[the RPA on the volume (on r²SCAN's orbitals)] LiAgO (I4/mmm, No. 139): V0 (RPA) = 13.20 Å3/atom
[the RPA on the volume (on r²SCAN's orbitals)] chalcopyrite MgSnP2: V0 (RPA) = 24.53 Å3/atom
[the RPA on the volume (on r²SCAN's orbitals)] ThRu2Si2 (I4/mmm, No. 139): V0 (RPA) = 17.17 Å3/atom
[the RPA on the volume (on r²SCAN's orbitals)] CsLiZnTe2 (I-4m2, No. 119): V0 (RPA) = 30.76 Å3/atom